{"formula": "a free-standing (100) film of 6 cation layers cut from polar orthorhombic (Pca21) Hf0.5Zr0.5O2", "case": "polar axis c, Hf and Zr in alternate planes, 1×2 cell, bare, doped with 1 N for O and 1 F for O per 51 Å² cell, dopants in the middle layers", "xc": "r²SCAN+rVV10", "remark": "not checked against measurements; the doped film is only metastable", "solution energy (taking up HF and NH3 and giving off H2O) [eV per N]": 1.975}